DFT results

Compound	Symmetry	Case	Functional	Remark	Energy of substitution [eV]
WMoAl10	P312, No. 149	Zn_{Al} defect (site 3 of 5), substitution level 1/30	MACE-MPA-0 (machine-learned potential)	-	0.14
Ge3Si5	Pm, No. 6	C_{Ge} defect (site 2 of 3), substitution level 1/12	r2SCAN	doubtful	1.60
SiGe	P3m1, No. 156	In_{Si} defect, substitution level 1/18	revTPSS	doubtful: it includes the strain energy of another functional's geometry	0.79
C5Si	P3m1, No. 156	Al_{C} defect (site 5 of 5), +0.75% biaxial strain in the (0001) plane (cubic {111}), 1 in 45 substituted	PBEsol	-	2.87
GeSi5N8	Pm	C substituting for N (site 3 of 8), 1 in 16	SevenNet-0 (machine-learned potential)	-	3.19
zinc germanium nitride	P3m1, No. 156	O_{N} defect (next to 1 Ge and 3 Zn), substitution level 1/18	PBEsol	doubtful: it includes the strain energy of another functional's geometry	-2.47
ZrSiC2	R3m, No. 160	In_{Si} defect, substitution level 1/7	r2SCAN	-	1.72
CuAu-ordered copper indium diselenide	-	Sn_{In} defect, substitution level 1/8	r²SCAN+rVV10	doubtful: it includes the strain energy of another functional's geometry	1.35
BiSb3SeTe5	R3m	Cl substituting for Se, 1 in 4	PBE+D3(BJ)	-	-0.19
Mg2TiGeO6	R3, No. 146	Ga_{Ti} defect, substitution level 1/4	MACE-MPA-0 (machine-learned potential)	-	4.69
HfZr2TiSi4	Pm	W substituting for Zr (site 1 of 2), 1 in 8	PBE	-	2.02
molybdenum(VI) oxide-II	P21/m, No. 11	F_{O} defect (site 2 of 3), substitution level 1/24	r2SCAN	doubtful: it includes the strain energy of another functional's geometry	-0.55
alpha-strontium disilicide	-	Al_{Si} defect, substitution level 1/16	r2SCAN	doubtful	0.06
α-platinum dioxide	P-3m1, No. 164	Br_{O} defect, substitution level 1/18	PBE+D3(BJ)	-	2.02
Hf2Ru2AsP	P-6, No. 174	Ge_{As} defect (next to 6 Hf and 3 Ru), substitution level 1/6	PBE	doubtful: it includes the strain energy of another functional's geometry	0.32
sulfur	P3121, No. 152	Bi_{S} defect, substitution level 1/27	PBE	-	0.44
α-silicon nitride	-	S_{N} defect (site 1 of 4), substitution level 1/16	PW91	doubtful: it includes the strain energy of another functional's geometry	5.52
MgHgIn4S8	F-43m, No. 216	Au_{Hg} defect, substitution level 1/4	r²SCAN+rVV10	doubtful: it includes the strain energy of another functional's geometry	1.50
Sc2PbSnO6	R3, No. 146	Mn_{Sc} defect (site 1 of 2), substitution level 1/6	r2SCAN	doubtful: it includes the strain energy of another functional's geometry	5.24
zinc-blende mercury telluride	-	Al_{Hg} defect, substitution level 1/16	r²SCAN+D4+SOC	doubtful: it includes the strain energy of another functional's geometry	-0.22
Pt3TeSe5	P31m, No. 157	Ag_{Pt} defect, substitution level 1/9	rev-vdW-DF2	-	1.19
Mo4S5Se3	P3m1, No. 156	Ta_{Mo} defect (site 3 of 4), substitution level 1/12	PET-OMat-S+D3(BJ) (machine-learned potential)	-	-0.65
Ga3AlAs3Sb	Amm2	Pb substituting for Al, 1 in 4	WC	doubtful: it includes the strain energy of another functional's geometry	1.49
RbLaS2	R-3m, No. 166	Y_{La} defect, substitution level 1/7	r²SCAN+rVV10+SOC	-	0.11
Sn2STe	R-3m	P substituting for S, 1 in 7	PET-OMAD-S (machine-learned potential)	-	0.88
CdZnSSe	P3m1, No. 156	Ga_{Cd} defect (site 1 of 3), substitution level 1/9	SevenNet-l3i5 (machine-learned potential)	-	-0.03
Sr3CdIrO6	R-3c, No. 167	Fe_{Ir} defect, substitution level 1/4	LDA	-	-1.60
ThOs2B2	Fddd, No. 70	Zr_{Th} defect, substitution level 1/6	PBEsol	-	1.19
cubic Laves phase SrIr2	-	Au_{Ir} defect, substitution level 1/16	MACE-MPA-0 (machine-learned potential)	-	-0.60
TiSiC2	P3m1, No. 156	Zr_{Ti} defect (site 1 of 2), substitution level 1/8	PBE	-	0.47
InGa2Al3P6	Cm, No. 8	Sn_{Ga} defect (site 2 of 2), substitution level 1/6	PBEsol	doubtful	1.46
Mg3ZnO4	Pmm2, No. 25	N_{O} defect (site 3 of 4), substitution level 1/16	PBEsol	-	5.54